Simulation summary

formula	case	functional	remark	energy of mixing from HfZrSeS5 and HfZrSeO5 as such sheets [meV/atom]
HfZrSeS2O3	2D sheet	SCAN	doubtful: it includes the strain energy of another functional's geometry	141.4